Computed values

Crystal & System & Functional & Remark & Result \\
\hline
OH-terminated amorphous SiO$_2$ (4.1 OH nm⁻²) & reaction WF6 → WF5* + F* at a full inhibitor layer of acetic acid (bound by AcOH + OH* → C2H3O2* + H2O; 3.4 per nm²), surface cell area 1.45 nm², p = 10 Pa & transition-state theory on HSE06-D3(BJ)//r2SCAN+rVV10 & not checked against measurements; one patch of a glass that a learned potential made; the slab has a lower form; with estimated vibrations & log k (base 10, k in s⁻¹) for the surface reaction from the adsorbed state at 400 °C 2.0 \\
amorphous Si3N4 with 4.3 NH2 and 4.3 NH per nm² & reaction Hthd → thd* + H* (by O-H scission, opening one of the surface's Si-N bonds; Hthd = 2,2,6,6-tetramethyl-3,5-heptanedione (enol)), 2.33 nm² cell, gas at 10 Pa & transition-state theory on HSE06-D3(BJ)//r2SCAN+rVV10 & r2SCAN+rVV10 missed its lab check on sticking probabilities; its edge-sharing tetrahedra may be unusually reactive; one patch of a glass that a learned potential made; the slab has a lower form; with estimated vibrations & log k (base 10, k in s⁻¹) for the surface reaction from the adsorbed state at 250 °C 6.8 \\